First-principles data

| Crystal | Case | Theory | Remark | Result |
|---|---|---|---|---|
| amorphous SiO2 film with TiN(001) top and bottom electrodes and 1.7 × 10¹⁴ cm⁻² of extra oxygen | O atom (bonded to 1 Si at 1.62 Å and 1 Ti at 1.88 Å with an angle of 95°; bonded to the added Ti; 4.0 Å into the amorphous SiO2 from the electrode's outer plane) at Ti on Si's site (2.1 Å into the amorphous SiO2 from the electrode's outer plane) in a stack | LAK ΔSCF on r²SCAN geometries | atoms' shifts narrowly missed their lab check; one small model of the interface; the oxide's binding energies are probably too high | O 1s BE (vs. EF, calibrated to one measured line) 530.58 eV |
| clean anatase TiO2(101) | surface O atom (bonded to 2 Ti, and to Mg of the adsorbate; level with the adsorbate-free surface's top heavy atom; one of 2 alike) beside intact adsorbed MgCp2, surface coverage 0.86 nm⁻² | PBEsol ΔSCF on r²SCAN+rVV10 geometries | its lab check passed, but had no case like this; partly dissociated, with a bond stretched by over 18% | O 1s binding energy (referenced to the vacuum level of the adsorbate-free surface, calibrated to one measured line) 535.65 eV; O 1s BE shift from the substrate signal -0.01 eV |